crystal	case	method	remark	¹⁷O a_iso [MHz]	smallest-magnitude principal component of the oxygen-17 hyperfine interaction [MHz]	oxygen-17 principal hyperfine parameter A of intermediate magnitude [MHz]	¹⁷O hyperfine coupling A_zz (largest-magnitude principal value) [MHz]
amorphous In-Ga-O with In:Ga = 1:5	O atom (neighbours Ga at 1.86 Å (which has 4 O), Ga at 1.89 Å (5 O), Ga at 1.89 Å (4 O); H at 2.23 Å; 2.23 Å from the defect) at interstitial H (charge 0; as H on metal; nearest metals Ga at 2.1 Å, Ga at 2.1 Å, Ga at 2.6 Å, Ga at 3.0 Å and Ga at 3.1 Å)	r²SCAN	a learned potential made the glass; this form is never the stable one in HSE06	-32.6	-18.8	-19.2	-59.8
amorphous InGaZnO₄ cooled from the melt at 270 K/ps	O atom (neighbours In at 2.09 Å (which has 3 O), In at 2.09 Å (6 O), In at 2.12 Å (6 O); 2.88 Å from the defect) at an O vacancy holding one H (charge 0; as H on metal; the missing O was bonded to 1 In, 1 Ga and 2 Zn; nearest metals Ga at 1.9 Å, Zn at 2.4 Å, Zn at 2.5 Å, In at 2.9 Å and Ga at 3.4 Å)	LAK on r2SCAN geometries	not checked against measurements; a learned potential made the glass; this form is never the stable one in HSE06	-50.5	-40.1	-40.6	-70.7
amorphous Ga-Zn oxide (Ga:Zn = 1:1)	O atom (neighbours Ga at 1.90 Å (which has 4 O), Ga at 1.91 Å (4 O), Ga at 1.94 Å (3 O); 5.8 Å from the defect) at an O vacancy holding one H (charge 0; as H on metal; the missing O was bonded to 1 Ga and 3 Zn; nearest metals Zn at 2.0 Å, Zn at 2.0 Å, Ga at 2.0 Å, Zn at 2.1 Å and Zn at 3.6 Å)	LAK on r2SCAN geometries	not checked against measurements; a learned potential made the glass; this form is never the stable one in HSE06	-75.4	-67.7	-67.8	-90.7
a-In–Ga–Zn–O with cation ratio In:Ga:Zn = 1:4:1	O atom (neighbours Ga at 1.83 Å (which has 4 O), Zn at 2.04 Å (4 O), In at 2.20 Å (6 O); 3.07 Å from the defect) at an O vacancy (charge +1; the missing O was bonded to 1 Ga and 2 Zn; nearest metals Ga at 1.8 Å, Zn at 2.0 Å, Zn at 2.3 Å, Ga at 3.2 Å and Ga at 3.5 Å)	HSE06 on r2SCAN geometries	not checked against measurements; a learned potential made the glass; this form is never the stable one in HSE06	-26.8	-21.0	-21.2	-38.4
amorphous Ga2O3	O atom (neighbours Ga at 1.83 Å (which has 4 O), Ga at 1.92 Å (3 O), Ga at 1.92 Å (5 O); 3.17 Å from the defect) at an O vacancy (charge +1; the missing O was bonded to 2 Ga; nearest metals Ga at 1.9 Å, Ga at 2.9 Å, Ga at 3.1 Å, Ga at 3.4 Å and Ga at 3.5 Å)	LAK on r2SCAN geometries	not checked against measurements; a learned potential made the glass; this form is never the stable one in HSE06	-86.0	-73.0	-74.0	-110
a-In–Ga–Zn–O with cation ratio In:Ga:Zn = 5:1:6	O atom (neighbours Ga at 1.96 Å (which has 4 O), Zn at 2.00 Å (4 O), In at 2.23 Å (6 O); H at 1.94 Å; 1.94 Å from the defect) with the most spin in its sphere at interstitial H (charge 0; as H on metal; nearest metals Ga at 1.8 Å, Zn at 2.6 Å, Zn at 2.7 Å, Ga at 2.7 Å and In at 3.1 Å)	r²SCAN	a learned potential made the glass; this form is never the stable one in HSE06	-86.0	-28.0	-30.0	-198
amorphous In-Ga-Zn oxide (In:Ga:Zn = 3:1:1)	O atom (neighbours In at 2.10 Å (which has 4 O), In at 2.24 Å (6 O), In at 2.42 Å (6 O), In at 2.50 Å (6 O); 3.35 Å from the defect) at an O vacancy (charge +1; the missing O was bonded to 4 In; nearest metals In at 2.1 Å, In at 2.2 Å, In at 2.6 Å, In at 2.6 Å and In at 3.7 Å)	HSE06 on r2SCAN geometries	not checked against measurements; a learned potential made the glass; it may ionize in a larger cell; this form is never the stable one in HSE06	-40.5	-30.6	-30.7	-60.2
amorphous In-Ga-Zn oxide (In:Ga:Zn = 1:1:4)	O atom (neighbours Zn at 1.97 Å (which has 5 O), In at 2.09 Å (5 O), Zn at 2.10 Å (5 O), In at 2.22 Å (5 O); 2.57 Å from the defect) at interstitial H (charge 0; as H on metal; nearest metals Zn at 1.7 Å, In at 2.0 Å, Zn at 2.7 Å, In at 2.8 Å and Zn at 3.2 Å)	HSE06 on r2SCAN geometries	a learned potential made the glass; the structure isn't a minimum in HSE06; this form is never the stable one in HSE06	-4.9	15.1	15.4	-45.0
a-In–Ga–Zn–O with cation ratio In:Ga:Zn = 3:1:2	O atom (neighbours Ga at 1.89 Å (which has 4 O), In at 2.19 Å (4 O), In at 2.20 Å (6 O), In at 2.57 Å (5 O); 3.39 Å from the defect) at an O vacancy (charge +1; the missing O was bonded to 1 In, 1 Ga and 2 Zn; nearest metals Ga at 1.8 Å, In at 2.0 Å, Zn at 2.6 Å, Zn at 2.8 Å and Zn at 2.9 Å)	HSE06 on r2SCAN geometries	not checked against measurements; a learned potential made the glass; the structure isn't a minimum in HSE06; this form is never the stable one in HSE06	-47.3	-35.2	-35.4	-71.2
amorphous Ga-Zn-O with Ga:Zn = 5:1	O atom (neighbours Ga at 1.87 Å (which has 4 O), Ga at 1.88 Å (4 O), Ga at 1.89 Å (4 O); 2.96 Å from the defect) at an O vacancy holding one H (charge 0; as H on metal; the missing O was bonded to 2 Ga and 1 Zn; nearest metals Ga at 1.8 Å, Zn at 2.0 Å, Ga at 2.2 Å, Ga at 2.6 Å and Ga at 2.8 Å)	LAK on r2SCAN geometries	not checked against measurements; a learned potential made the glass; this form is never the stable one in HSE06	-95.0	-88.0	-88.0	-109
amorphous In-Ga-Zn oxide (In:Ga:Zn = 2:1:2)	O atom (neighbours Zn at 1.99 Å (which has 4 O), Zn at 1.99 Å (4 O), In at 2.16 Å (5 O), In at 2.26 Å (6 O); 2.7 Å from the defect) at interstitial H (charge 0; as H on metal; nearest metals Zn at 1.7 Å, In at 2.0 Å, Zn at 3.1 Å, In at 3.2 Å and Ga at 3.3 Å)	r²SCAN	a learned potential made the glass; the structure isn't a minimum in HSE06; this form is never the stable one in HSE06	-23.9	-9.7	-9.9	-52.1
amorphous In₂O₃ (a-In₂O₃)	O atom (neighbours In at 2.10 Å (which has 4 O), In at 2.14 Å (6 O), In at 2.17 Å (5 O), In at 2.52 Å (6 O); 2.51 Å from the defect) at an O vacancy holding one H (charge 0; as H on metal; the missing O was bonded to 3 In; nearest metals In at 1.6 Å, In at 2.1 Å, In at 2.4 Å, In at 3.1 Å and In at 3.8 Å)	HSE06 on r2SCAN geometries	not checked against measurements; a learned potential made the glass; this form is never the stable one in HSE06	-67.1	-56.1	-56.1	-89.0
amorphous In-Ga-O with In:Ga = 1:2	O atom (neighbours Ga at 1.83 Å (which has 4 O), In at 2.09 Å (5 O), In at 2.23 Å (6 O); 2.51 Å from the defect) at an O vacancy holding two H (charge +1; as H2; the missing O was bonded to 4 Ga; nearest metals Ga at 1.9 Å, Ga at 2.2 Å, Ga at 2.3 Å, Ga at 2.3 Å and Ga at 3.3 Å)	HSE06 on r2SCAN geometries	not checked against measurements; a learned potential made the glass; this form is never the stable one in HSE06	-56.1	-48.0	-48.2	-72.0
amorphous In-Ga-Zn oxide (In:Ga:Zn = 1:3:6)	O atom (neighbours Ga at 1.94 Å (which has 5 O), Zn at 1.95 Å (3 O), Zn at 2.05 Å (5 O), In at 2.23 Å (6 O); 3.09 Å from the defect) at an O vacancy (charge +1; the missing O was bonded to 1 Ga and 3 Zn; nearest metals Zn at 1.8 Å, Zn at 2.1 Å, Zn at 2.3 Å, Ga at 2.7 Å and Zn at 2.9 Å)	r²SCAN	not checked against measurements; a learned potential made the glass; this form is never the stable one in HSE06	-37.7	-28.9	-29.2	-55.0
amorphous In-Zn oxide (In:Zn = 1:5)	O atom (neighbours In at 2.12 Å (which has 4 O), In at 2.13 Å (6 O), In at 2.15 Å (5 O); 2.91 Å from the defect) at an O vacancy (charge +1; the missing O was bonded to 1 In and 3 Zn; nearest metals Zn at 2.0 Å, In at 2.0 Å, Zn at 2.3 Å, Zn at 2.4 Å and Zn at 3.6 Å)	r²SCAN	not checked against measurements; a learned potential made the glass; this form is never the stable one in HSE06	-40.2	-26.9	-27.4	-66.4
amorphous Ga-Zn-O with Ga:Zn = 1:2	O atom (neighbours Zn at 1.95 Å (which has 4 O), Zn at 1.96 Å (4 O), Zn at 1.97 Å (5 O), Zn at 2.08 Å (5 O); 2.37 Å from the defect) at interstitial H (charge 0; as H on metal; nearest metals Zn at 1.9 Å, Zn at 1.9 Å, Zn at 2.8 Å, Ga at 2.9 Å and Ga at 3.4 Å)	HSE06 on r2SCAN geometries	a learned potential made the glass; the structure isn't a minimum in HSE06; this form is never the stable one in HSE06	-51.0	-20.0	-20.0	-114